| Compound | Space group | Theory | Result |
|---|---|---|---|
| (H3O)C2O2Cl3·5H2O | P-1 | r²SCAN+rVV10 | Cl 3p orbital occupancy per atom 5.0; occupied Cl 3p band center relative to the valence band maximum -2.10 eV |
| tetragonal Nb5VRh2 | P-4m2 | r²SCAN | on-site magnetic moment m_V 0.69 μB |
| tetragonal LiPuF4 | I41/a | r²SCAN shifted to the HSE06 gap | long-wavelength index of refraction 1.55; electronic dielectric constant 2.39; n(589 nm) 1.56; Δn(λ → ∞) 0.029; birefringence (λ = 589 nm) 0.030; V_d 74 |
| monoclinic SbPF6 | Pm | r²SCAN+rVV10 | average partial charge on antimony by Bader partitioning 2.25 e; average partial charge on phosphorus by Bader partitioning 2.47 e; average partial charge on fluorine by Bader partitioning -0.79 e |
| tetragonal MgCu4ZnGa2 | P4/mmm | r²SCAN | maximum ρλ over the transport axes 11.9 ×10⁻¹⁶ Ω m² |
| orthorhombic La3BiO4Se3 | Amm2 | r²SCAN | electron density-of-states effective mass 0.90 m_0; effective density of states in the conduction band at 300 K 2.2e+19 cm⁻³; CB1–CB2 separation 0.17 eV; hole effective mass 1.0 m_0; hole DOS effective mass 1.6 m_0; effective density of states at the valence band edge at 300 K 5e+19 cm⁻³ |
| tetragonal Y2Pt3ZnSi4 | P-4m2 | r²SCAN | electric field gradient V_zz at Y 3.75 ×10²¹ V/m²; η_Q(Y) 0.27; electric field gradient V_zz at Zn -3.23 ×10²¹ V/m²; η_Q(Zn) 0.00; Zn quadrupolar coupling magnitude 9.53 MHz; maximum zinc nuclear quadrupole resonance (NQR) frequency 2.86 MHz |
| monoclinic Nb6CP2 | C2/m | r²SCAN | second-order elastic constant C46 -0.8 GPa |
| cubic Nb4Co2C | Fd-3m | r²SCAN | d ln M/d ln V 1.72; K 216 GPa |
| trigonal LaGaIrO6 | P-31c | r²SCAN | m_h* (ab plane) 2.8 m_0; hole effective mass along c 2.9 m_0 |
| triclinic TcCl4F | P-1 | r²SCAN+rVV10 | shortest Tc–F bond length 2.05 Å; shortest Tc–Cl bond length 2.21 Å |
| monoclinic CsTlCoCl4 | P21/m | r²SCAN+U+rVV10 | volume per atom 29.7 Å³/atom |